crystal & symmetry & system & theory & result \\
\hline
BaGa2Se4 & P1 & - & HSE06 hybrid DFT & formation energy from the elements -1.2 eV/atom \\
Zn3SeS2 & Cc & - & Boltzmann equation in r²SCAN & r2SCAN Boltzmann-transport lattice thermal conductivity anisotropy (highest/lowest direction) at 300 K 1.16; lattice thermal conductivity along the least conductive direction at 300 K (BTE, r2SCAN) 16.58 W m-1 K-1; r2SCAN BTE mode-averaged phonon linewidth normalized by frequency at 300 K 1.48 %; Tr(κL)/3 at 300 K from DFT (r2SCAN) and the Boltzmann transport equation 17.89 W m-1 K-1 \\
ScTiNi2Sn2 & R3m & - & r²SCAN+rVV10 & incompressibility 122 GPa \\
Sn4S5 & I4/m & - & r²SCAN+rVV10, from the Fermi surface & ⟨ωp⟩ 3.45 eV \\
Mn7Fe & Fm-3m & (211) surface & r2SCAN meta-GGA & E_surf 2.0 J/m² \\
ScB6 & Pm-3m & - & r2SCAN meta-GGA & ρ_calc 2.73 g/cc; formation energy ΔEcp relative to the most competing phases 151 meV atom⁻¹; E_coh 6.13 eV/atom; density of states at the Fermi energy 0.18 per eV per atom \\
Pd5ZnAl2 & Pbam & (201) facet & r²SCAN+rVV10 & E_surf 1.8 J/m² \\
NaBe4P3 & R-3m & - & HSE06 hybrid DFT & volume 14 A^3/atom \\
A15 V3Au & - & (321) facet & r2SCAN meta-GGA & electron work function 4.0 eV \\
Sc2NiGe & P2_1/m & - & r2SCAN meta-GGA & volume 18 A^3/atom \\
Ti6O2N & P-31m & - & r2SCAN meta-GGA & volume 12 A^3/atom \\
hexagonal MnPtGa & - & - & r2SCAN meta-GGA & hyperbolic bandwidth 0.00 eV; chroma 6; CIE 1976 lightness (L*) 77; a* value -3; b* 6; minimum plasma frequency over polarization directions 6.56 eV \\
Ni2Zn3Si & Fd-3m & - & r2SCAN meta-GGA & formation energy from the elements -0.3 eV/atom \\
LaCoGe3 & I4mm & - & r²SCAN+rVV10 & avg. imaginary dielectric constant from band-to-band transitions (800–2500 nm) 32.1; volume-normalized absorption cross-section of a small spherical particle in water, averaged over λ = 700–1350 nm 3.7 μm² per μm³; volume-normalized absorption cross-section of a small spherical particle in water, averaged over λ = 400–700 nm 12.3 μm² per μm³ \\
Na2TiTeO6 & R3 & - & HSE06 hybrid DFT & volume 12 A^3/atom \\
Na2ZnSi2O6 & C2/c & (100) surface & r2SCAN meta-GGA & E_surf 0.9 J/m² \\